Na3B20 (space group Cmmm), r2SCAN structure, axes c < a < b by r2SCAN + Boltzmann transport with a constant mean free path (remark: this method missed its lab check; so anisotropic that a polycrystal's value can lie far from the mean) => apparent carrier density 1/(e·abs(⟨RH⟩)) at 295 K 0.430 ×10²² cm⁻³, Hall mobility per nanometre of carrier mean free path (T = 295 K) 3.95 cm²/Vs
Li2ZnGe (space group P63/mmc), r2SCAN structure by HSE06 + Boltzmann transport with a constant mean free path (remark: the same calculation in r2SCAN missed its lab check; so anisotropic that a polycrystal's value can lie far from the mean) => apparent carrier density 1/(e·abs(⟨RH⟩)) at 295 K 0.987 ×10²² cm⁻³, Hall mobility per nanometre of carrier mean free path (T = 295 K) 1.15 cm²/Vs